First-principles data

When MoO₂(C₆H₄O₂)(C₆H₅O₂)(H₂O)⁻ (aq) (distorted octahedral, singlet, ligand bound by 3 phenolic O, protonated at phenolic O; ligand, in any protonation state: catecholate) is calculated with ωB97M-V/SMD//B3LYP-D4 with no outer waters, the lowest Wiberg bond order from Mo to the ligand's phenolic O is 0.40, the highest Wiberg bond order from Mo to the ligand's phenolic O is 0.68, the lowest Wiberg bond order from Mo to oxo is 1.65, the highest Wiberg bond order from Mo to oxo is 1.68 and the Wiberg bond order from Mo to water is 0.14.